First-principles data

crystal & space group & case & functional & remark & result & observed \\
\hline
monoclinic NbMo$_{5}$ & C2/m, no. 12 & - & PBEsol & - & density of states within about 0.4 eV of the Fermi energy 0.555 states/eV per atom; polycrystalline shear modulus in the Voigt-Reuss-Hill approximation 118.5 GPa; E$_{Hill}$ 309.3 GPa; highest zone-center phonon frequency of the computed cell 270.8 1/cm; Poisson's ratio (Hill) 0.305; polycrystalline P-wave velocity 6.455 km/s & - \\
orthorhombic LaNi$_{2}$Pb & Pmma, no. 51 & - & PBEsol & - & theoretical band gap E$_{g}$ 0.0 eV & - \\
monoclinic HfZrNi$_{2}$Si$_{2}$Ge$_{2}$ & Pm, no. 6 & 2/2 SL & r²SCAN+rVV10 & - & formation enthalpy -0.6 eV atom⁻¹ & - \\
tetragonal RuCoCuAl & P4mm, no. 99 & - & r2SCAN & - & formation enthalpy -0.1 eV atom⁻¹ & - \\
rhombohedral Nb$_{3}$TaTiMo$_{2}$ & R$\bar{3}$m, no. 166 & 2/2 SL & BEEF-vdW & - & mean atomic volume 17 Å3/atom & - \\
cubic CoNi$_{3}$Se$_{4}$ & P$\bar{4}$3m, no. 215 & - & WC & - & density of states within about 0.4 eV of the Fermi energy 0.846 states/eV per atom; spin polarization ratio near the Fermi energy 9.86 %; maximum local spin moment 1.024 μB & - \\
rhombohedral Ru$_{2}$CoNi$_{2}$Al$_{3}$ & R3m, no. 160 & - & PBEsol & - & total magnetic moment per atom 0.3 μB per atom & - \\
trigonal Sr$_{6}$Sn$_{2}$O & P$\bar{3}$m1, no. 164 & - & WC & doubtful: the average over energy may be far from the value at the Fermi level itself, and can even change the other way & density of states within about 0.4 eV of the Fermi energy 0.330 states/eV per atom & - \\
monoclinic ordered Hg$_{0.5}$Zn$_{0.5}$S & Cm, no. 8 & - & PET-MAD-S 1.6 (machine-learned potential) & - & bulk elastic modulus 64 GPa & - \\
rhombohedral Pt$_{3}$Cu$_{2}$ & R$\bar{3}$m, no. 166 & - & MACE-MPA-0 (machine-learned potential) & - & formation enthalpy -0.1 eV atom⁻¹ & - \\
orthorhombic Nb$_{2}$Co$_{2}$SiGe & Pmc2$_{1}$, no. 26 & 4/4 SL & MACE-MPA-0 (machine-learned potential) & - & formation enthalpy -0.6 eV atom⁻¹ & - \\
orthorhombic Ni$_{4}$SnBiSb$_{2}$ & Pmm2, no. 25 & 2/2 SL & r2SCAN & - & mean interatomic distance between bismuth and its 7 nearest neighbouring atoms 2.784 Å & - \\
KGdSeS & P2/m & - & MGGAC & - & maximum local spin moment 6.812 μB & - \\
KNaTe & P4/nmm & - & HSE06 & - & formation enthalpy -1.1 eV atom⁻¹ & - \\
tetragonal MoIr$_{2}$Ga & P4/mmm, no. 123 & - & PBEsol & - & mean atomic volume 14 Å3/atom & - \\
TaTeSe3 & Ama2 & - & PET-MAD-S 1.6 (machine-learned potential) & - & mean atomic volume 25 Å3/atom & - \\
tetragonal Zr$_{2}$Sc$_{2}$Co$_{3}$Ga & P4mm, no. 99 & 2/2 SL & MACE-MPA-0 (machine-learned potential) & - & formation enthalpy -0.4 eV atom⁻¹ & - \\
Sb$_{2}$S$_{2}$Te & - & 2D sheet, bilayer, 0° twist, S atop Te & HSE12s & - & electron affinity 4.8 eV & - \\
trigonal FePdNi$_{4}$ & P$\bar{3}$m1, no. 164 & 1/1 SL & AM05 & - & density of states within about 0.4 eV of the Fermi energy 1.319 states/eV per atom; spin polarization ratio near the Fermi energy -59.38 %; maximum local spin moment 2.587 μB & - \\
cubic Zr$_{6}$PtPd & Pm$\bar{3}$, no. 200 & - & LDA & - & density of states within about 0.4 eV of the Fermi energy 1.151 states/eV per atom & - \\
Ta5Cu & P4/mmm & - & HSE06 & - & theoretical band gap E$_{g}$ 0.0 eV & - \\
full-Heusler Co$_{2}$MnSi & - & - & PBEsol & - & density of states within about 0.4 eV of the Fermi energy 0.386 states/eV per atom; spin polarization ratio near the Fermi energy 58.91 %; maximum local spin moment 2.935 μB & ordered moment = 3.6 μB (L21, for Mn) \\
orthorhombic CsRbCd$_{2}$SbBi & Pmm2, no. 25 & 1/1 SL & r2SCAN & - & mean atomic volume 37 Å3/atom & - \\
rhombohedral ordered RhAl$_{0.5}$In$_{0.5}$ & R$\bar{3}$m, no. 166 & 2/2 SL & r2SCAN & - & formation enthalpy -0.8 eV atom⁻¹ & - \\
monoclinic NiPtAu$_{2}$Ag$_{4}$ & Pm, no. 6 & 1/1 SL & r2SCAN & - & ρ$_{calc}$ 13.83 g cm⁻³; mean nearest-neighbor separation 2.775 Å; cell length a 4.863 Å; lattice parameter b 2.858 Å; lattice parameter c 9.490 Å; cell angle beta (conventional cell) 100.7 ° & - \\
monoclinic Ag$_{2}$ScAlO$_{4}$ & P2/c, no. 13 & 2/2 SL & r2SCAN & - & mean atomic volume 12 Å3/atom & - \\
tetragonal Sc$_{3}$TiNi$_{2}$ & P4/mmm, no. 123 & - & MACE-MPA-0 (machine-learned potential) & - & mean atomic volume 17 Å3/atom & - \\
monoclinic Pt$_{2}$InGaSi$_{2}$ & P2$_{1}$/m, no. 11 & 2/2 SL & r2SCAN & - & formation enthalpy -0.5 eV atom⁻¹ & - \\
tetragonal TaNbGa & I4mm, no. 107 & - & OFR2 & - & mean atomic volume 17 Å3/atom & - \\
trigonal NaCuMnSe$_{2}$ & P3m1, no. 156 & - & HSE06 & - & maximum local spin moment 4.467 μB & - \\
trigonal Cs$_{3}$Rb$_{3}$TeSe$_{5}$ & P31m, no. 157 & 1/1 SL & rMGGAC & - & photon energy at which the absorption coefficient reaches 10 μm⁻¹ 3.651 eV; optical reflectivity at a wavelength of 589 nm 10.53 %; refractive index at a wavelength of 589 nm 1.961; imaginary refractive index (589 nm) 0.010; refractive index at a wavelength of 193 nm 1.672; imaginary refractive index (193 nm) 1.495 & - \\
orthorhombic Li$_{2}$MnBr$_{2}$Cl$_{2}$ & Pmm2, no. 25 & 2/2 SL & PBEsol & - & total magnetic moment per atom 0.7 μB per atom & - \\